Formula; Space group; Method; 400–700 nm absorption cross section per volume of a sphere in water in the small-particle limit [μm²/μm³]; 700–1350 nm absorption cross section per volume of a sphere in water in the small-particle limit [μm²/μm³]
CoIr2Ga3; P4/mmm, #123; r2SCAN; 16; 5.7
MgHfZrCu; P4mm, #99; r2SCAN; 15; 4.0
sudovikovite (platinum diselenide); -; r2SCAN+rVV10; 11; 3.2
YHfNi2As2; P6_3/mmc, #194; r2SCAN; 12; 5.9
La2Pd4ZnAl3; P-4m2, #115; r2SCAN; 30; 5.0
La3Pt2Zn2Ge4; Immm, #71; r2SCAN; 13; 6.5
Sr2AgIn6; C2/m; r2SCAN; 13; 4.1
Ti4Fe5Al; P4/mmm; r2SCAN; 6.9; 2.3
Y2Pd3P; Fmmm, #69; r2SCAN; 21; 5.1
CuAu5; Cmmm; r2SCAN; 31; 0.96
Zr3Ni20B6; Fm-3m, #225; r2SCAN; 14; 4.4
CaMnIrSi2; I-4m2, #119; r2SCAN; 16; 6.1
SbTeSe4; P2/m; r2SCAN+rVV10; 6.3; 2.4
Mg2AuGa; P2_1/m, #11; r2SCAN; 14; 4.0
Ti2Zn5Al; Pbam; r2SCAN; 18; 7.0
Ba2Pd7ZnP3; I-4m2, #119; r2SCAN; 22; 8.3